When CrCuAl (I4mm, no. 107) is calculated with PBEsol (remark: not the ground state; doubtful), the single-crystal elastic constant C44 is 115.3 GPa.

When Ba2CrNbO6 (Fm-3m, no. 225) is calculated with PET-OMat-S (machine-learned potential) (remark: not the ground state), the wavenumber of the lowest-lying optical phonon at the Brillouin zone centre (negative if imaginary) is 120.7 cm^-1.

When Ca2H3Br (P-3m1, no. 164) (under uniaxial strain of +1.6% in the [0001] direction, other dimensions fixed) is calculated with DSH, the calculated energy band gap is 3.19 eV.

When LiNbRuSi (F-43m, no. 216) is calculated with LDA (remark: without LO-TO splitting), the highest-frequency Γ mode without LO–TO splitting is 475 cm^-1.

When zinc blende SiGe is calculated with RPA@r²SCAN, the relative energy E_rel (reference: P4322 ordering) is -0.571 meV/atom.

When Sc5IrIn4 (P4/mmm, no. 123) is calculated with PBEsol, the volume per atom is 20.6 A^3/atom.

When IrNi6Au (P4/mmm, no. 123) (same cell size and shape as IrNi6Cu) is calculated with r²SCAN, the magnetic moment is 0.65 μB per atom.

We ran rSCAN on Mg6SiGe3 (Amm2, no. 38) and found that its density of states within about 0.4 eV of the Fermi energy is 0.277 states/eV per atom.

We ran evGW0@r²SCAN on C4H20B4Cl2N2O6 (P-1) (+2.4% uniaxial strain along [010]) and found that its calculated minimum direct energy gap is 7.522 eV.

We ran HSE06 on Ca2SnO4 (calcium orthostannate) (Pbam, no. 55) (-1.5% (010) biaxial strain) and found that its calculated minimum direct energy gap is 4.732 eV, its strain energy per atom is 4.699 meV/atom and its avg. in-plane stress (+ = tension) is -3.623 GPa. As measured, unstrained Ca2SnO4 (Pbam) has a band gap of 5.05 eV.

We ran PET-OMat-S (machine-learned potential) on Cs2Mg2Zn6As3P3 (Fmm2, no. 42) (Fmm2 configuration, 47% heteroatomic pairs) and found that its formation enthalpy is -0.41 eV/atom.

We ran PBEsol on IrCo5Ag2 (Amm2, no. 38) (under uniaxial strain of +1% in the [001] direction, other dimensions fixed) and found that its calculated energy band gap is 0.00 eV.

We ran PET-OMat-S (machine-learned potential) on C2Cl4N3As (Cmcm, no. 63) (remark: doubtful: it includes the strain energy of another functional's geometry) and found that its formation enthalpy is -0.12 eV/atom.

When Y4FeZn3 (P4/mmm, no. 123) is calculated with LDA, the density of states within about 0.2 eV of the Fermi energy is 1.107 states/eV per atom, the electron spin polarization in an energy window around EF is -19.70 % and the highest spin magnetic moment among all atomic sites is 0.999 Bohr magnetons.

We ran r²SCAN+D3(BJ) on C8H8O2S2 (P-1, no. 2) (remark: doubtful) and found that its hole conductivity effective mass (directional harmonic mean) is 3.114 mₑ.

We ran MS1 on MgPb3S2SeTe (I4mm, no. 107) (uniaxial strain ε = +1.6% along [110]) and found that its threshold energy for strong absorption (10 per micrometer) is 1.610 eV, its R(589 nm) is 46.43 %, its n(589 nm) is 4.661, its Im(ñ) at 589 nm is 1.661, its n(193 nm) is 1.264 and its Im(ñ) at 193 nm is 1.820.

When Ba2ZnWO6 (Fm-3m) is calculated with r²SCAN, the calculated energy band gap is 3.40 eV.

When CsCl-type zinc oxide is calculated with rSCAN, the density of states within about 0.2 eV of the Fermi energy is 0.044 states/eV per atom.

When ZrO2 (Pnma) (on the lattice of TiO2) is calculated with revTPSS, the electron effective mass m* is 1.31 mₑ.

We ran PET-OMat-S (machine-learned potential) on Na2CuSbS4 (Pmm2, no. 25) and found that its volume per atom is 25.8 A^3/atom.

We ran r²SCAN-L on Ta2WFe (P4/mmm) (spins alternating (001) planes) and found that its density of states within about 0.4 eV of the Fermi energy is 0.686 states/eV per atom and its highest spin magnetic moment among all atomic sites is 1.098 Bohr magnetons.

When LaPdCuGa (R3m, no. 160) is calculated with HISS+SOC, the density of states within about 0.2 eV of the Fermi energy is 0.591 states/eV per atom and the average vF is 5.489 10⁵ m/s.

When BaNa2GeSSe3 (Cmm2) is calculated with HSE06, the formation enthalpy is -1.26 eV/atom.

When BaSrCo2O6 (P4/mmm, no. 123) (relaxed from P4/m) is calculated with SevenNet-0 (machine-learned potential), the relative energy vs. the P4/mmm polymorph is 0.00 meV/atom.